Q: What does rVV10 give for HfSn2S5Se (Cm) (-4.5% uniaxial strain along [001], other dimensions held)?
A: The E$_{strained}$ − E$_{unstrained}$ is 10.21 meV per atom and the stress along the uniaxial loading direction (positive for tension) is -3.290 GPa.

Q: What does PET-OMAD-S (machine-learned potential) give for monoclinic O$_{7}$Si$_{2}$SrZr (C2, monoclinic) (-1% biaxial strain in the (001) plane)?
A: The E$_{strained}$ − E$_{unstrained}$ is 1.552 meV per atom and the mean biaxial stress (tension positive) is -1.930 GPa.

Task: estimate the PET-OMat-S (machine-learned potential) result for tetragonal AuLiO$_{2}$Te$_{2}$Y$_{2}$ (P$\bar{4}$m2, tetragonal) (+2.4% uniaxial strain along [100]).
Answer: E$_{strained}$ − E$_{unstrained}$ 3.501 meV per atom and stress along the uniaxial loading direction (positive for tension) 2.274 GPa

Task: estimate the DFT (PBEsol) result for CdBe3S3Se (Pmm2) (+1.5% uniaxial strain along [100]).
Answer: E$_{strained}$ − E$_{unstrained}$ 1.287 meV per atom and stress along the uniaxial loading direction (positive for tension) 1.690 GPa